DFT results

compound	system	functional	remark	result
hydroxylated monoclinic HfO2 (-111) facet with 2.3 terminal OH and 2.3 μ-OH groups per nm²	C atom (in C6H17HfN2O; bonded to 3 H and C; one of 2 alike) of the adsorbed product of the step O-Hf(NEtMe)3* + H2O → O-Hf(NEtMe)2(OH)* + HNEtMe (earlier: Hf(NEtMe)4 binds at O-H and loses NEtMe as HNEtMe), θ = 0.76 nm⁻²	PBEsol ΔSCF on r²SCAN+rVV10 geometries	its lab check passed, but had no case like this; the product may have lower forms	C 1s XPS peak position on a binding-energy scale zeroed at the adsorbate-free surface's vacuum level and calibrated with one measured line 290.01 eV
low-cristobalite SiO2 (101) facet terminated by single silanols at 4.9/nm²	C atom (in a molecule with no bond to the surface; bonded to H, N and 2 C; one of 2 alike) of intact adsorbed SiH3(NiPr2), θ = 0.61 nm⁻²	HSE06 ΔSCF on r²SCAN+rVV10 geometries	its lab check passed, but had no case like this	C 1s XPS peak position on a binding-energy scale zeroed at the adsorbate-free surface's vacuum level and calibrated with one measured line 291.49 eV
(0001) face of beta-Si3N4 bearing 6.0 NH2 and 6.0 NH species per square nanometre	C atom (in C3H12HfN3; bonded to 3 H and C) of the adsorbed product of the step N-Hf(NH2)(NEtMe)2* + NH3 → N-Hf(NH2)2(NEtMe)* + HNEtMe (earlier: Hf(NEtMe)4 binds at N-H and loses NEtMe as HNEtMe, then NH3 replaces the grafted group's NEtMe with NH2, releasing HNEtMe), θ = 0.67 nm⁻²	r²SCAN ΔSCF on r²SCAN+rVV10 geometries	its lab check passed, but had no case like this; the product may have lower forms	C 1s XPS peak position on a binding-energy scale zeroed at the adsorbate-free surface's vacuum level and calibrated with one measured line 288.51 eV
α-Al2O3 (0001) (hydroxylated, bridging OH: 15.3 nm⁻²)	C atom (in C4H13N2Si; bonded to 3 H and N; one of 4 alike) of the adsorbed product of the step O-H* + SiH(NMe2)3 → O-SiH(NMe2)2* + HNMe2, θ = 0.73 nm⁻²	HSE06 ΔSCF on r²SCAN+rVV10 geometries	its lab check passed, but had no case like this; the product may have lower forms	C 1s XPS peak position on a binding-energy scale zeroed at the adsorbate-free surface's vacuum level and calibrated with one measured line 290.31 eV
bare Mo(110)	C atom (bonded to 2 H and 2 C; one of 2 alike) of intact adsorbed 3-hexyne, coverage 0.89 per nm²	RPBE ΔSCF on r²SCAN+rVV10 geometries	its lab check passed, but had no case like this	C 1s binding energy (referenced to the Fermi level, calibrated to one measured line) 284.88 eV
clean Si(100)-p(2×2) with buckled dimers	C atom (in C6H7; bonded to 3 C, and to Si of the surface) of reacted Pt(MeCp)Me3 (split into C8H13Pt (on Si) and CH3 (on Si)), θ = 0.85 nm⁻²	PBEsol ΔSCF on r²SCAN+rVV10 geometries	its lab check passed, but had no case like this; other products may be lower	C 1s XPS peak position on a binding-energy scale zeroed at the adsorbate-free surface's vacuum level and calibrated with one measured line 289.88 eV
clean Ru(0001)	C atom (bonded to 2 H and 2 C, and to Ru of the surface) of intact adsorbed 3-hexyne, θ = 0.99 nm⁻²	r²SCAN ΔSCF on r²SCAN+rVV10 geometries	its lab check passed, but had no case like this	C 1s binding energy (referenced to the Fermi level, calibrated to one measured line) 284.84 eV
pristine CoSi2(111) terminated by a complete Si–Co–Si triple layer	C atom (bonded to 3 H and N; one of 6 alike) of intact adsorbed ZrCp(NMe2)3, θ = 0.91 nm⁻²	RPBE ΔSCF on r²SCAN+rVV10 geometries	its lab check passed, but had no case like this	C 1s binding energy (referenced to the Fermi level, calibrated to one measured line) 285.38 eV
hydroxylated monoclinic ZrO2(-111), with 4.5 bridging OH per nm²	C atom (bonded to 3 F and C; one of 2 alike) of intact adsorbed hexafluoroacetylacetone (enol), coverage 0.75 per nm²	PBEsol ΔSCF on r²SCAN+rVV10 geometries	its lab check passed, but had no case like this; at best metastable, as a reacted form is lower; a bond of the surface opens	C 1s XPS peak position on a binding-energy scale zeroed at the adsorbate-free surface's vacuum level and calibrated with one measured line 296.65 eV
bare W(110)	C atom (bonded to 3 H and C) of intact adsorbed MeCHO, coverage 0.88 per nm²	PBEsol ΔSCF on r²SCAN+rVV10 geometries	its lab check passed, but had no case like this	C 1s binding energy (referenced to the Fermi level, calibrated to one measured line) 284.75 eV